hexagonal GaN, Cu_{Ga}, total magnetic moment 3 μB for q = +1 and 2 μB for q = 0 / r²SCAN (remark: such values missed their lab check) / relaxation energy (charge +1, from the geometry of charge 0): 0.29 eV / Huang Rhys factor (charge +1, from the geometry of charge 0): 6.3 / effective phonon energy (charge +1, along the +1/0 configuration coordinate): 31 meV / relaxation energy (charge 0, from the geometry of charge +1): 0.31 eV / Huang Rhys factor (charge 0, from the geometry of charge +1): 6.5 / effective phonon energy (charge 0, along the +1/0 configuration coordinate): 33 meV
4H-SiC (space group P6_3mc, hexagonal), Ni_{i}, total magnetic moment 1 μB for q = +1 and 0 μB for q = 0 / HISS (remark: such values missed their lab check) / relaxation energy (charge +1, from the geometry of charge 0): 0.44 eV / Huang Rhys factor (charge +1, from the geometry of charge 0): 8.8 / effective phonon energy (charge +1, along the +1/0 configuration coordinate): 43 meV / relaxation energy (charge 0, from the geometry of charge +1): 0.48 eV / Huang Rhys factor (charge 0, from the geometry of charge +1): 9.0 / effective phonon energy (charge 0, along the +1/0 configuration coordinate): 47 meV
baddeleyite-type HfO2, V_{O}–In_{Hf} complex, O site, CN = 3 (Hf), d_avg = 2.08 Å, M = 1 μB (q = +2), 0 μB (q = +1) / HISS (remark: from an extrapolated curve; such values missed their lab check) / relaxation energy (charge +2, from the geometry of charge +1): 1.38 eV / Huang Rhys factor (charge +2, from the geometry of charge +1): 43
beta-Si3N4, Fe_{i}, net magnetization 2 μB (q = 0), 3 μB (q = -1), metastable geometry for q = 0 / HSE06 (remark: a lower electronic state was found; such values missed their lab check) / relaxation energy (charge 0, from the geometry of charge -1): 1.05 eV / Huang Rhys factor (charge 0, from the geometry of charge -1): 30 / effective phonon energy (charge 0, along the 0/-1 configuration coordinate): 30 meV / relaxation energy (charge -1, from the geometry of charge 0): 0.83 eV / Huang Rhys factor (charge -1, from the geometry of charge 0): 25 / effective phonon energy (charge -1, along the 0/-1 configuration coordinate): 27 meV
In3AlAs4 (space group P-43m, cubic), Ti_{In}, chemically ordered alloy / DD-RSH-CAM (remark: unreliable, as a larger cell changes the relaxation energy greatly; this method missed its lab check on levels) / relaxation energy (electron capture at charge +1): 0.17 eV / mean phonon energy (electron capture at charge +1): 29 meV
diamond cubic Si (space group Fd-3m), S on Si's site next to interstitial Ni, net spin 1 μB at charge +1 and 0 μB at charge 0, in a metastable form at charge +1 / r²SCAN (remark: it has rearranged away from the named sites; such values missed their lab check) / relaxation energy (charge +1, from the geometry of charge 0): 0.16 eV / Huang Rhys factor (charge +1, from the geometry of charge 0): 12 / effective phonon energy (charge +1, along the +1/0 configuration coordinate): 13 meV / relaxation energy (charge 0, from the geometry of charge +1): 0.18 eV / Huang Rhys factor (charge 0, from the geometry of charge +1): 11 / effective phonon energy (charge 0, along the +1/0 configuration coordinate): 16 meV
alpha-Al2O3, V_{Al}, net magnetization 2 μB (q = +1), 3 μB (q = 0), metastable geometry for q = +1 / HISS (remark: may be a broken-symmetry spin state; the spin is unsure; such values missed their lab check) / relaxation energy (charge +1, from the geometry of charge 0): 1.55 eV / Huang Rhys factor (charge +1, from the geometry of charge 0): 23 / effective phonon energy (charge +1, along the +1/0 configuration coordinate): 61 meV / relaxation energy (charge 0, from the geometry of charge +1): 1.54 eV / Huang Rhys factor (charge 0, from the geometry of charge +1): 21 / effective phonon energy (charge 0, along the +1/0 configuration coordinate): 65 meV
monoclinic Ga2O3, Te_{O}, O site, CN = 3 (Ga), d_avg = 1.91 Å, M = 1 μB (q = +1), 0 μB (q = 0) / HISS (remark: one charge is never the lowest (negative U); such values missed their lab check) / relaxation energy (charge +1, from the geometry of charge 0): 1.04 eV / Huang Rhys factor (charge +1, from the geometry of charge 0): 38 / effective phonon energy (charge +1, along the +1/0 configuration coordinate): 22 meV / relaxation energy (charge 0, from the geometry of charge +1): 1.12 eV / Huang Rhys factor (charge 0, from the geometry of charge +1): 39 / effective phonon energy (charge 0, along the +1/0 configuration coordinate): 23 meV
InGaZnO4 (space group P2/m), interstitial N, with its cations ordered, net spin 0 μB at charge +3 and 1 μB at charge +2 / HSE06 (remark: an unsure charge correction; such values missed their lab check) / relaxation energy (charge +3, from the geometry of charge +2): 1.36 eV / Huang Rhys factor (charge +3, from the geometry of charge +2): 41 / effective phonon energy (charge +3, along the +3/+2 configuration coordinate): 30 meV / relaxation energy (charge +2, from the geometry of charge +3): 1.50 eV / Huang Rhys factor (charge +2, from the geometry of charge +3): 45 / effective phonon energy (charge +2, along the +3/+2 configuration coordinate): 30 meV
monoclinic ZrO2, Ge_{Zr}, total magnetic moment 0 μB for q = 0 and 1 μB for q = -1 / r²SCAN (remark: one charge is never the lowest (negative U); from an extrapolated curve; such values missed their lab check) / relaxation energy (charge -1, from the geometry of charge 0): 1.41 eV / Huang Rhys factor (charge -1, from the geometry of charge 0): 46
α-quartz SiO2 (space group P3_221, trigonal), P_{O}, net magnetization 1 μB (q = +2), 2 μB (q = +1), metastable geometry for q = +2 / HSE06 (remark: it has rearranged away from the named sites; the spin is unsure; a lower electronic state was found; such values missed their lab check) / relaxation energy (charge +2, from the geometry of charge +1): 2.30 eV / relaxation energy (charge +1, from the geometry of charge +2): 2.85 eV
diamond-cubic Ge (space group Fd-3m), Pt on Ge's site, net spin 1 μB at charge +1 and 0 μB at charge 0 / HISS (remark: the spin is unsure; such values missed their lab check) / relaxation energy (charge +1, from the geometry of charge 0): 0.11 eV / Huang Rhys factor (charge +1, from the geometry of charge 0): 9.5 / effective phonon energy (charge +1, along the +1/0 configuration coordinate): 12 meV / relaxation energy (charge 0, from the geometry of charge +1): 0.13 eV / Huang Rhys factor (charge 0, from the geometry of charge +1): 10 / effective phonon energy (charge 0, along the +1/0 configuration coordinate): 12 meV
wurtzite AlN (space group P63mc), B on Al's site, net spin 1 μB at charge +1 and 0 μB at charge 0 / DD-r2SCAN (remark: from an extrapolated curve; such values missed their lab check) / relaxation energy (charge +1, from the geometry of charge 0): 2.08 eV / Huang Rhys factor (charge +1, from the geometry of charge 0): 39